Calculated properties

MgZnO2 (space group P3m1) / vdW-DF-cx / total energy with respect to the Fmm2 structure -23.94 meV/atom